Computed values

With r2SCAN+rVV10, we obtain for ReTe2 (space group P-1) an atomic volume of 26.0 Å3/atom.

With r2SCAN meta-GGA, we obtain for a (101)-oriented surface of Na2MgO2 (space group Immm) an ionization potential (IP) of 2.94 eV.

Calculations on a neutral O vacancy in KAg3O4 (space group Pm-3n) with r2SCAN meta-GGA yield a change in total cell magnetization due to one vacancy of 0.00 μB.

With r2SCAN+rVV10, we obtain for InBrF2 (space group Cc) a ρ of 5.23 g/cm³, a signed distance to the hull of all other phases (positive above) of 92 meV per atom and an E_coh of 3.59 eV/atom.

With r2SCAN+U+rVV10, we obtain for Tm3Fe5O12 (space group Ia-3d) an atomic volume of 11.5 Å3/atom.

Calculations on Ti3C (space group R-3m) with DFT (PBEsol) yield a B0 of 136 GPa.

Calculations on K2Ta3Se6 (space group P-62m) with r2SCAN meta-GGA yield a B0 of 53 GPa.

Calculations on a (11-2)-oriented surface of La5Al3Ti3O18 (space group P-1) with r2SCAN meta-GGA yield a γ_surf of 1.33 J m⁻².

Calculations on W3Os2SiC (space group Fd-3m) with DFT (PBEsol) yield an atomic volume of 13.1 Å3/atom.

Calculations on Be2GeSiBN5 (space group C2) with r2SCAN meta-GGA yield a B0 of 247 GPa.

With r2SCAN+rVV10, we obtain for a (110)-oriented surface of Li7BiS2 (space group Pnma) a γ_surf of 0.68 J m⁻².

Calculations on Ti10N13 (space group C2/m) with r2SCAN meta-GGA yield an E_f of -1.66 eV/atom.